Calculated properties

alpha-quartz SiO2 (P3221), interstitial H, charge 0, spin 1/2, about C2 symmetry, nucleus: O with 2 Si at 1.61 Å, 2.36 Å from the atom with the most spin, mean of 2 alike
functional: r²SCAN on HSE06 geometries
remark: this charge is never the stable one; in a test radical the isotropic part was over 25% off the all-electron value
isotropic ¹⁷O hyperfine coupling a: -17.8 MHz
axial ¹⁷O hyperfine coupling b (A∥ = a + 2b): -4.78 MHz

InGaZnO₄ (IGZO) (P2/m, no. 10), vacancy–Sn complex (V(Ga)–Sn(Ga)), Ga and Zn ordered in rows, charge -1, spin 1/2, about C1 symmetry, nucleus: O with 2 Ga at 1.88 to 2.21 Å and 2 Zn at 1.98 to 1.99 Å, 2.55 Å from the atom with the most spin
functional: HSE06
remark: this charge is never the stable one
isotropic ¹⁷O hyperfine coupling a: -24.3 MHz
axial ¹⁷O hyperfine coupling b (A∥ = a + 2b): -14.1 MHz
net spin on the atom (in its Voronoi cell): 0.079 electrons
net s spin on the atom (in its PAW sphere): 0.004 electrons
net p spin on the atom (in its PAW sphere): 0.072 electrons

sapphire (aluminum oxide), substitutional Ga on the Al site, charge +1, spin 1/2, about C1 symmetry, nucleus: O with 3 Al at 1.85 to 2.03 Å, with the most spin
functional: DD-PBE0 on HSE06 geometries
isotropic ¹⁷O hyperfine coupling a: -55.6 MHz
axial ¹⁷O hyperfine coupling b (A∥ = a + 2b): -102 MHz
quadrupole coupling eQVzz/h of ¹⁷O: -11.3 MHz
net spin on the atom (in its Voronoi cell): 0.641 electrons

rutile germania, H–vacancy complex (Hᵢ–V(Ge)), charge -2, spin 1/2, about Cs symmetry, nucleus: O with 2 Ge at 1.91 to 1.92 Å, with the most spin
functional: HSE06
isotropic ¹⁷O hyperfine coupling a: -51.3 MHz
axial ¹⁷O hyperfine coupling b (A∥ = a + 2b): -133 MHz
quadrupole coupling eQVzz/h of ¹⁷O: -13.4 MHz
field-gradient asymmetry η: 0.85
net spin on the atom (in its Voronoi cell): 0.892 electrons
net s spin on the atom (in its PAW sphere): 0.013 electrons

hafnon (hafnium orthosilicate), Si vacancy, charge -1, spin 1/2, about C1 symmetry, nucleus: O with 1 Si at 1.63 Å and 2 Hf at 2.14 to 2.22 Å, 2.65 Å from the atom with the most spin
functional: DD-PBE0 on HSE06 geometries
isotropic ¹⁷O hyperfine coupling a: -6.96 MHz
axial ¹⁷O hyperfine coupling b (A∥ = a + 2b): -3.24 MHz
net spin on the atom (in its Voronoi cell): 0.016 electrons

beta-gallium(III) oxide (C2/m, no. 12), substitutional W on the Ga site, charge +2, spin 1/2, on the Ga site with 6 O at a mean 2.00 Å, about Cs symmetry, nucleus: O with 1 W at 1.91 Å and 2 Ga at 1.93 Å, 1.91 Å from the atom with the most spin
functional: DD-PBE0 on HSE06 geometries
isotropic ¹⁷O hyperfine coupling a: 2.86 MHz
axial ¹⁷O hyperfine coupling b (A∥ = a + 2b): 1.66 MHz
quadrupole coupling eQVzz/h of ¹⁷O: 3.91 MHz
net spin on the atom (in its Voronoi cell): -0.005 electrons

wurtzite ZnO (P63mc), Si on Zn's site next to a vacancy of Zn, charge +2, spin 1, about Cs symmetry, nucleus: O with 4 Zn at 1.95 to 1.98 Å, 3.03 Å from the atom with the most spin, mean of 2 alike
functional: HSE06
isotropic ¹⁷O hyperfine coupling a: -1.89 MHz
axial ¹⁷O hyperfine coupling b (A∥ = a + 2b): -2.79 MHz
quadrupole coupling eQVzz/h of ¹⁷O: -0.59 MHz
field-gradient asymmetry η: 0.18
net spin on the atom (in its Voronoi cell): 0.030 electrons
net s spin on the atom (in its PAW sphere): 0.001 electrons

4H-SiC (P63mc), O on C's site next to O on C's site, 4H polytype, charge -1, spin 1/2, on the hexagonal site of C and the hexagonal site of C, about C1 symmetry, nucleus: O with 3 Si at 1.74 to 1.93 Å, part of the defect, 3.97 Å from the atom with the most spin
functional: PBEsol on HSE06 geometries
isotropic ¹⁷O hyperfine coupling a: -20.0 MHz
axial ¹⁷O hyperfine coupling b (A∥ = a + 2b): -0.44 MHz
quadrupole coupling eQVzz/h of ¹⁷O: 6.45 MHz
net spin on the atom (in its Voronoi cell): 0.006 electrons

HfZrO4 (Pc), C on O's site next to a vacancy of O, polar orthorhombic phase, Hf and Zr in alternate (001) planes, charge +1, spin 1/2, on the O site with 2 Hf and 2 Zr at a mean 2.19 Å and the O site with 2 Hf and 2 Zr at a mean 2.19 Å, about C1 symmetry, nucleus: O with 2 Hf at 2.06 to 2.12 Å and 1 Zr at 2.11 Å, 2.83 Å from the atom with the most spin
functional: PBEsol on HSE06 geometries
remark: this charge is never the stable one
isotropic ¹⁷O hyperfine coupling a: -6.34 MHz
axial ¹⁷O hyperfine coupling b (A∥ = a + 2b): -4.99 MHz
quadrupole coupling eQVzz/h of ¹⁷O: 1.09 MHz
net spin on the atom (in its Voronoi cell): 0.033 electrons

HfO2 (Pca21), interstitial O, charge +1, spin 1/2, about C1 symmetry, nucleus: O with 1 O at 1.32 Å and 3 Hf at 2.15 to 2.85 Å, part of the defect, 1.32 Å from the atom with the most spin
functional: DD-PBE0 on HSE06 geometries
remark: this charge is never the stable one; the electron may be partly the host's own
isotropic ¹⁷O hyperfine coupling a: -28.3 MHz
axial ¹⁷O hyperfine coupling b (A∥ = a + 2b): -63.7 MHz
quadrupole coupling eQVzz/h of ¹⁷O: -14.4 MHz
net spin on the atom (in its Voronoi cell): 0.348 electrons

monoclinic zirconium dioxide, substitutional Cu on the Zr site, charge +1, spin 1, about C1 symmetry, nucleus: O with 3 Zr at 2.08 to 2.19 Å and 1 O at 2.30 Å, 4.96 Å from the atom with the most spin
functional: HSE06
remark: a lower, rearranged state exists
isotropic ¹⁷O hyperfine coupling a: -23.0 MHz
axial ¹⁷O hyperfine coupling b (A∥ = a + 2b): -19.3 MHz
quadrupole coupling eQVzz/h of ¹⁷O: -3.18 MHz
field-gradient asymmetry η: 0.30
net spin on the atom (in its Voronoi cell): 0.230 electrons
net s spin on the atom (in its PAW sphere): 0.007 electrons

MgO (Fm-3m), vacancy of Mg, charge 0, spin 1, about D4h symmetry, nucleus: O with 5 Mg at 2.01 to 2.06 Å, 3.05 Å from the atom with the most spin, mean of 4 alike
functional: HSE06
remark: HSE06, which gave the structure, may spread the hole too far
isotropic ¹⁷O hyperfine coupling a: -2.60 MHz
axial ¹⁷O hyperfine coupling b (A∥ = a + 2b): 2.26 MHz
net spin on the atom (in its Voronoi cell): 0.050 electrons
net s spin on the atom (in its PAW sphere): 0.001 electrons
net p spin on the atom (in its PAW sphere): 0.045 electrons

Si2N2O (Cmc21), N on O's site, charge +1, spin 1, about Cs symmetry, nucleus: O with 2 Si at 1.62 to 1.63 Å, 5.18 Å from the atom with the most spin, mean of 2 alike
functional: r²SCAN on HSE06 geometries
remark: HSE06, which gave the structure, may spread the hole too far; in a test radical the isotropic part was over 25% off the all-electron value
isotropic ¹⁷O hyperfine coupling a: -1.97 MHz
axial ¹⁷O hyperfine coupling b (A∥ = a + 2b): -0.47 MHz

bixbyite indium(III) oxide, substitutional Fe on the In site, charge +2, spin 3/2, on the In site with 6 O at a mean 2.18 Å, about S6 symmetry, nucleus: O with 1 Fe at 1.91 Å and 3 In at 2.25 to 2.33 Å, 1.91 Å from the atom with the most spin, mean of 6 alike
functional: HSE06
isotropic ¹⁷O hyperfine coupling a: -6.08 MHz
axial ¹⁷O hyperfine coupling b (A∥ = a + 2b): 6.08 MHz
quadrupole coupling eQVzz/h of ¹⁷O: -6.78 MHz
field-gradient asymmetry η: 0.19
net spin on the atom (in its Voronoi cell): -0.046 electrons
net s spin on the atom (in its PAW sphere): 0.001 electrons

tetragonal STO, H–vacancy complex (Hᵢ–V(Sr)), charge 0, spin 1/2, about C1 symmetry, nucleus: O with 2 Ti at 1.88 to 2.09 Å and 2 Sr at 2.67 to 2.68 Å, 2.66 Å from the atom with the most spin
functional: r²SCAN on HSE06 geometries
remark: this charge is never the stable one; some of the distortion may be the host's own; in a test radical the isotropic part was over 25% off the all-electron value
isotropic ¹⁷O hyperfine coupling a: -13.0 MHz
axial ¹⁷O hyperfine coupling b (A∥ = a + 2b): -13.8 MHz